compound, space group, case, method, remark, ⁹¹Zr isotropic hyperfine coupling constant [MHz]
monoclinic ZrO₂, P2₁/c, "O-site Cl paired with an interstitial H atom, charge +1, spin 1/2, on the O site with 3 Zr at a mean 2.09 Å, about C1 symmetry, nucleus: Zr with 7 O at 2.05 to 2.29 Å, 3.17 Å from the atom with the most spin", DD-PBE0 on HSE06 geometries, "hardly checked against measurements for such a metal; this charge is never the stable one; much of the isotropic part may be the PAW potential's error; the isotropic part is numerically unsure by about 3 MHz; the orbital term is left out, and may be large; the isotropic part lacks core polarization", 27.2